Computed values

We ran r²SCAN+rVV10 on the reaction Si-O + HF → Si-F + H-O of one molecule with one Si-O bond in amorphous SiOCN with 11% H (modelled as Si40O40N18C10H14) (at one 1.62 Å bond picked as typical, with the attacked Si bonded to 3 O and 1 N, and the leaving O to 2 Si at an angle of 120° to the bond, with the molecule beside it, before it reacts) (remark: the glass is a bond-switching model) and found that its separation between the Si under attack and the departing O is 1.62 Å, its distance between the attacked Si and the F of the molecule is 3.86 Å, its distance between the F of the molecule and the transferred H is 0.95 Å and its separation between the departing oxygen and the hydrogen being transferred is 2.88 Å. We ran r²SCAN+rVV10 on the reaction Si-O + NH3 → Si-NH2 + H-O of one molecule with one Si-O bond in organosilicate glass (SiCOH) with CH2 as a quarter of its bridges (modelled as Si32C16O48H32) (at one 1.62 Å bond picked as typical, with the attacked Si bonded to 4 O, and the leaving O to 2 Si at an angle of 136° to the bond, in the product) (remark: the glass is a bond-switching model) and found that its separation between the Si under attack and the departing O is 2.22 Å, its distance between the attacked Si and the N of the molecule is 1.71 Å, its distance between the N of the molecule and the transferred H is 3.29 Å and its separation between the departing oxygen and the hydrogen being transferred is 0.98 Å.